{"formula": "monoclinic silver iron oxide (AgFeO2)", "sg": "C2/c", "case": "(001) slab, film 7.4 angstroms in thickness", "xc": "HSE", "IP [eV]": 5.7}
{"formula": "CdHgZnSe3", "sg": "Cm", "case": "(010) surface, 4.2 Å film", "xc": "SCAN+rVV10", "IP [eV]": 5.8}
{"formula": "SnSi4C2Ge3", "sg": "Imm2", "case": "(100) surface, 7.0 Å film", "xc": "r²SCAN", "IP [eV]": 4.9}
{"formula": "orthorhombic VCs3O2S2 (100)", "sg": "Imm2", "case": "film 16.3 angstroms in thickness", "xc": "vdW-DF3-opt2", "IP [eV]": 4.2}
{"formula": "monoclinic Sn2CaRb2Se4 (100)", "sg": "C2/m", "case": "film 7.7 angstroms in thickness", "xc": "r²SCAN", "IP [eV]": 4.7}
{"formula": "orthorhombic germanous oxide (GeO)", "sg": "Pca21", "case": "freestanding sheet, number of layers: 2", "xc": "HSEsol", "IP [eV]": 5.9}
{"formula": "tetragonal K2Rb2OBr2 (100)", "sg": "I4/mmm", "case": "film 10.3 angstroms in thickness", "xc": "HSE", "IP [eV]": 3.4}
{"formula": "ZrHf4S4Se6", "case": "freestanding sheet", "xc": "HISS", "IP [eV]": 6.8}
{"formula": "monoclinic V2HfO6 (110)", "sg": "C2/m", "case": "film 6.5 angstroms in thickness", "xc": "HSE", "IP [eV]": 6.5}
{"formula": "monoclinic Zn2CaRb2S4 (010)", "sg": "C2/m", "case": "film 7.9 angstroms in thickness", "xc": "HSE", "IP [eV]": 4.9}
{"formula": "monoclinic Sn2ZrS2Se4", "sg": "Cm", "case": "freestanding sheet, number of layers: 2", "xc": "rVV10", "remark": "doubtful", "IP [eV]": 6.2}
{"formula": "rhombohedral CaS2O6", "sg": "R3", "case": "freestanding sheet, number of layers: 2", "xc": "rVV10", "remark": "doubtful", "IP [eV]": 8.3}
{"formula": "La2WN4", "sg": "Fddd", "case": "(001) surface, 13.1 Å film", "xc": "GGA-PBEsol", "IP [eV]": 5.1}
{"formula": "pyrite-type plumbic oxide (110)", "sg": "Pa-3", "case": "film 7.6 angstroms in thickness", "xc": "HSE12s", "IP [eV]": 8.2}
{"formula": "CsRb4I5", "sg": "R-3m", "case": "(11-20) surface, 10.4 Å film", "xc": "DFT-LDA", "IP [eV]": 5.4}
{"formula": "Cs2TeCl4Br2", "sg": "I4/mmm", "case": "(101) surface, 12.2 Å film", "xc": "rev-vdW-DF2", "IP [eV]": 6.3}
{"formula": "trigonal CaCsSbCl6 (11-20)", "sg": "P312", "case": "film 10.5 angstroms in thickness", "xc": "GGA-PBEsol", "IP [eV]": 6.8}
{"formula": "YAgS2", "sg": "C2/m", "case": "(001) surface, 12.2 Å film", "xc": "r²SCAN", "IP [eV]": 5.5}
{"formula": "tetragonal Zr5Te4 (001)", "sg": "I4/m", "case": "film 3.8 angstroms in thickness", "xc": "r²SCAN+SOC", "IP [eV]": 3.7}
{"formula": "monoclinic SbAsO3", "sg": "P21/c", "case": "freestanding sheet, number of layers: 2", "xc": "HISS", "IP [eV]": 6.9}
{"formula": "scheelite-type calcium molybdenum oxide (001)", "sg": "I41/a", "case": "film 8.5 angstroms in thickness", "xc": "r²SCAN", "IP [eV]": 7.7}
{"formula": "monoclinic ZrInAgTe3 (010)", "sg": "P21/m", "case": "film 8.2 angstroms in thickness", "xc": "mBEEF", "IP [eV]": 5.2}
{"formula": "AlZnPS", "case": "(11-20) surface slab, ≈13-Å-thick layer with the outermost P substituted by Sb, indices in the ordered crystal's lattice basis", "xc": "r²SCAN", "IP [eV]": 5.7}
{"formula": "Cd3S2Te", "sg": "Imm2", "case": "(010) surface, 6.4 Å film", "xc": "r²SCAN+D3(BJ)-ATM+SOC", "IP [eV]": 5.3}
{"formula": "CaP4", "sg": "P21/c", "case": "(010) surface, 7.7 Å film", "xc": "r²SCAN+D3(BJ)-ATM", "IP [eV]": 4.5}
{"formula": "wolframite-type MgMoO4", "sg": "P2/c", "case": "(001) surface, 4.9 Å film", "xc": "HISS", "IP [eV]": 9.6}
{"formula": "VTe2H", "sg": "R3m", "case": "sheet, 2 layers", "xc": "TASK", "IP [eV]": 4.9}
{"formula": "SrS3", "case": "(100) film, about 13 Å thick, with Te for the outermost S", "xc": "vdW-DF-cx", "IP [eV]": 5.2}
{"formula": "TiHf2Mg3N6", "case": "(100) surface slab, ≈13-Å-thick layer, indices in the ordered crystal's lattice basis", "xc": "GGA-PBEsol", "IP [eV]": 4.0}
{"formula": "matlockite-type terbium oxide chloride (100)", "case": "film 5.8 angstroms in thickness", "xc": "N12-SX", "IP [eV]": 6.3}
{"formula": "rhombohedral diindium trisulfide (In2S3)", "sg": "R-3c", "case": "(10-10) slab, film 7.6 angstroms in thickness", "xc": "sX-LDA", "IP [eV]": 7.0}
{"formula": "monoclinic LaO2 (010)", "sg": "C2/m", "case": "film 4.1 angstroms in thickness", "xc": "MVS", "IP [eV]": 4.2}